At the r²SCAN level, TlMgSbBr6 in P312 (at 0.5 GPa) shows a hole effective mass m_h* harmonically averaged over directions of 1.667 m_0.

At the RS-DDH level, PbS in Cmcm (at 2 GPa) shows an E_onset (α = 10 μm⁻¹) of 2.064 eV, a R at 589 nm of 42.59 %, a refractive index at 589 nm of 4.691, a refractive index at 193 nm of 1.236 and an Im(ñ) at 193 nm of 2.078. Experimentally, PbS (Fm-3m) at ambient pressure has a refractive index of 4.2 (at 1900 nm, 298 K).